formula; space group; method; result
YLuHf4C3N3; P2/m; SevenNet-l3i5 (machine-learned potential); "modulus of rigidity (Hill average) 131.9 GPa; Hill Young's modulus EH 325.7 GPa; highest zone-center phonon frequency of the computed cell 639.6 1/cm; mixing energy relative to Y2Hf4C3N3 and Lu2Hf4C3N3 in the P2/m structure 7.681 meV atom⁻¹; Voigt-Reuss-Hill Poisson ratio ν_VRH 0.234; aggregate compressional wave velocity VP 5.808 km/s"
Ta3TiP4; C2; PET-OMat-S (machine-learned potential); "modulus of rigidity (Hill average) 104.3 GPa; Hill Young's modulus EH 265.3 GPa; highest zone-center phonon frequency of the computed cell 395.4 1/cm; mixing energy relative to TiP and TaP in the I41md structure -16.50 meV atom⁻¹; Voigt-Reuss-Hill Poisson ratio ν_VRH 0.272; aggregate compressional wave velocity VP 5.959 km/s"
wurtzite-stannite Ag2ZnSiS4; -; PET-OMat-S (machine-learned potential); "modulus of rigidity (Hill average) 20.64 GPa; Hill Young's modulus EH 55.48 GPa; Voigt-Reuss-Hill Poisson ratio ν_VRH 0.344; aggregate compressional wave velocity VP 4.514 km/s; polycrystalline shear wave velocity 2.200 km/s; θD from the mean sound velocity 265.5 K"
strontium zinc oxide; Pna2_1; MACE-MPA-0 (machine-learned potential); "modulus of rigidity (Hill average) 18.09 GPa; Hill Young's modulus EH 50.31 GPa; Voigt-Reuss-Hill Poisson ratio ν_VRH 0.390; aggregate compressional wave velocity VP 4.632 km/s; polycrystalline shear wave velocity 1.965 km/s; θD from the mean sound velocity 260.4 K"
Hf3Pt2Ag3; P-62m; MACE-MPA-0 (machine-learned potential); "modulus of rigidity (Hill average) 39.58 GPa; Hill Young's modulus EH 106.7 GPa; c11 178.9 GPa; c12 94.69 GPa; c13 94.35 GPa; c33 139.7 GPa"
InAlSe3; Cmc21; rev-vdW-DF2; "modulus of rigidity (Hill average) 13.39 GPa; Hill Young's modulus EH 35.39 GPa; Voigt-Reuss-Hill Poisson ratio ν_VRH 0.321"
Ag2CdSiTe4; I-42m; GGA-PBEsol; "modulus of rigidity (Hill average) 15.22 GPa; Hill Young's modulus EH 41.25 GPa; c11 60.35 GPa; c12 40.71 GPa; c13 41.15 GPa"
ordered Hf0.625Ti0.375C; C2/m; PET-OMat-S (machine-learned potential); "modulus of rigidity (Hill average) 137.2 GPa; Hill Young's modulus EH 339.5 GPa; highest zone-center phonon frequency of the computed cell 685.5 1/cm; Voigt-Reuss-Hill Poisson ratio ν_VRH 0.237; aggregate compressional wave velocity VP 6.469 km/s; polycrystalline shear wave velocity 3.799 km/s"
CaPdO3; P6_322; SevenNet-0 (machine-learned potential); "modulus of rigidity (Hill average) 33.13 GPa; Hill Young's modulus EH 88.71 GPa; c11 127.2 GPa; c12 74.45 GPa; c13 67.73 GPa; c33 151.2 GPa"
Cu6Pd2Sn3; C2/m; PET-OMat-S (machine-learned potential); "modulus of rigidity (Hill average) 21.84 GPa; Hill Young's modulus EH 61.41 GPa; highest zone-center phonon frequency of the computed cell 186.4 1/cm; mixing energy relative to Pd8Sn3 and Cu8Sn3 in the C2/m structure -31.71 meV atom⁻¹; Voigt-Reuss-Hill Poisson ratio ν_VRH 0.406; aggregate compressional wave velocity VP 3.841 km/s"
RhPd6Pt2; Immm; PET-OMat-S (machine-learned potential); "modulus of rigidity (Hill average) 52.85 GPa; Hill Young's modulus EH 144.6 GPa; highest zone-center phonon frequency of the computed cell 194.4 1/cm; mixing energy relative to RhPt8 and RhPd8 in the I4/mmm structure -15.25 meV atom⁻¹; Voigt-Reuss-Hill Poisson ratio ν_VRH 0.368; aggregate compressional wave velocity VP 4.291 km/s"
Zr2RuPd; P4/mmm; PET-OMat-S (machine-learned potential); "modulus of rigidity (Hill average) 34.82 GPa; Hill Young's modulus EH 96.98 GPa; c11 210.1 GPa; c12 117.5 GPa; c13 132.0 GPa; c33 172.0 GPa"